Computed values

1. Pt3B2 (R-3c): r2SCAN meta-GGA ρ_calc 16.41 g/cm^3, cohesive energy 6.13 eV/atom, total density of states (TDOS) at EF 0.129 per eV per atom